compound; symmetry; functional; result; experimental value
NaSrP; P-62m; DFT-PBE; net magnetic moment 0.0 μB per atom; -
TlTaKrCl6; F-43m; r2SCAN+rVV10; "density 4.53 g/cm³; energy above competing phases 22 meV/atom; cohesive energy 3.48 eV/atom"; -
potassium sodium oxide (KNaO); P4/nmm; DFT-r2SCAN; formation energy -1.2 eV per atom; -
sodium lead selenide (NaPb2Se3); Immm; DFT-r2SCAN; "density 6.84 g/cm³; cohesive energy 3.13 eV/atom; states at Fermi level 0.581 per eV per atom"; -
CuCr2Se3Cl; P4_1; r2SCANh; "largest atomic moment 3.01 μB; magnetisation 0.49 T"; CuCr2Se3Cl (spinel, Fd-3m): saturation moment per atom = 0.629 μB
thallium lutetium copper sulfide (TlLu2CuS4); P2/m; r2SCAN+rVV10; "shear modulus 35 GPa; Young's modulus 89 GPa"; -
CuGeSeI; P3m1; r2SCAN+rVV10; volume 27 Å³ per atom; -
cubic cesium tin trichloride; -; G0W0@r2SCAN; calculated excess of the least direct gap over the band gap by G0W0, before the exciton 0.00 eV; -
lithium bismuth oxide (LiBiO2); C2/c; DFT-r2SCAN; net magnetic moment 0.0 μB per atom; -
gold phosphide (Au2P5); C2/m; DFT-r2SCAN; "density 6.61 g/cm³; energy above competing phases 1 meV/atom; cohesive energy 3.52 eV/atom"; -
manganese titanium nitride (MnTiN2); Pna2_1; DFT-r2SCAN; volume 12 Å³ per atom; -
SrIr4B4; P42/n; DFT-r2SCAN; "density 12.75 g/cm³; energy above competing phases -10 meV/atom; cohesive energy 6.65 eV/atom; states at Fermi level 0.51 per eV per atom"; -